Computed values

DFT-PBE predicts that Zn2GeSiN4 (#4) (+4.5% biaxial strain in the (100) plane) has a volume per atom of 11.9 Å^3/atom.

DFT (LDA) predicts that NaCl-type MgSe has an effective mass of electrons of 0.27 m₀.

PBE+D3(BJ) gives ZnSiSb2 (R3m) (remark: doubtful: differences from other cells or methods may come from unequal k-meshes, smearings or other settings; without LO-TO splitting) a maximum zone-center phonon frequency (no LO-TO splitting) of 358 cm⁻¹.

SevenNet-l3i5 (machine-learned potential) predicts that Pb2NaRbCl6 (#123) has an enthalpy of formation of -1.38 eV atom⁻¹.